Calculated properties

Q: What does DFT (PBEsol) give for CuCr4Te8 (F-43m, No. 216)?
A: The formation energy is -0.15 eV/atom.

Task: estimate the PET-OMAD-S (machine-learned potential) result for HfBe2 (P6/mmm, No. 191).
Answer: formation energy -0.16 eV/atom

Q: What does DFT (r2SCAN) give for Y2Mg4Ca3 (P-3m1, No. 164)?
A: The formation energy is -0.03 eV/atom.

Task: estimate the rVV10 result for ScSe5 (Cmcm).
Answer: formation energy -0.58 eV/atom

Q: What does PET-MAD-S 1.6 (machine-learned potential) give for an ultrathin sheet of NbZr2Te6 (C2/m, No. 12) (1 layer) (remark: doubtful: it includes the strain energy of another functional's geometry)?
A: The formation energy is -0.85 eV/atom.

Q: What does SevenNet-0 (machine-learned potential) give for Al16Rh7Ti6 (Fm-3m, No. 225)?
A: The formation energy is -0.78 eV/atom.

Q: What does rVV10 give for CrPO5 (P4/n, No. 85)?
A: The formation energy is -2.06 eV/atom.

Task: estimate the MS1 result for an ultrathin sheet of Sb2SeTe2 (P-1, No. 2) (1 layer) (remark: doubtful: it includes the strain energy of another functional's geometry).
Answer: formation energy -0.14 eV/atom

Q: What does DFT (r2SCAN) give for Cd4As5P3 (P1, No. 1)?
A: The formation energy is -0.14 eV/atom.

Task: estimate the DFT (PBEsol) result for Mn4HfP2 (P42/mnm, No. 136).
Answer: formation energy -0.83 eV/atom

Q: What does DFT-LDA give for InBi2SbSTe5 (Pm, No. 6) (remark: doubtful: it includes the strain energy of another functional's geometry)?
A: The formation energy is -0.20 eV/atom.

Task: estimate the TM result for Sc2SeSTe (Cm) (remark: doubtful: it includes the strain energy of another functional's geometry).
Answer: formation energy -1.61 eV/atom